Simulation summary

formula, symmetry, system, theory, result
tantalum vanadium boride (Ta3V3B8), "Cm, no. 8", (001) plane strained biaxially by -3.6%, r2SCAN, distance from Ta to its farthest first-shell neighbor 2.460 Å; strain along the (001) plane normal 2.578 %
CrTaTe4, P2/m, +2% uniaxial strain along [010], rev-vdW-DF2, distance from Ta to its farthest first-shell neighbor 2.809 Å; average transverse strain -0.774 %
SbTaCl8, "Cmmm, no. 65", at a pressure of 2 GPa, PBE+D3(BJ), distance from Ta to its farthest first-shell neighbor 2.378 Å; dilatation ΔV/V -9.215 %
tantalum(V) oxide (Ta2O5), "C2/m, no. 12", (001) plane strained biaxially by -1.5%, LDA, distance from Ta to its farthest first-shell neighbor 2.129 Å; strain along the (001) plane normal 1.749 %